Q: What does HISS give for O vacancy with added S near the amorphous Al₂O₃/amorphous InGaZnO₄ interface (distance from interface 1 into the amorphous Al₂O₃: 1.2 Å) (remark: one site in one model; a metastable level in HSE06; the same calculation in HSE06 missed its lab check)?
A: The (+2/+1) charge transition level above the a-InGaZnO₄ VBM is 2.08 eV and the (+1/0) charge transition level above the a-InGaZnO₄ VBM is 1.18 eV.

Task: estimate the HSE result for V_O near the a-SiO₂/a-InGaZnO₄ interface (0.7 Å from interface 2 in a-InGaZnO₄, coordinated by 1 In, 1 Si and 1 Zn) (remark: one site in one model; one charge is only metastable; the glass itself may hold the carrier; a lower structure may be missing; this method missed its lab check).
Answer: (+2/+1) charge transition level above the a-InGaZnO₄ VBM 3.46 eV, trap level (+2/+1) below EC of a-InGaZnO₄ -0.84 eV, (+2/+1) charge transition level above the a-SiO₂ VBM 4.62 eV, trap level (+2/+1) below EC of a-SiO₂ 2.85 eV, (+2/0) charge transition level above the a-InGaZnO₄ VBM 3.21 eV and trap level (+2/0) below EC of a-InGaZnO₄ -0.59 eV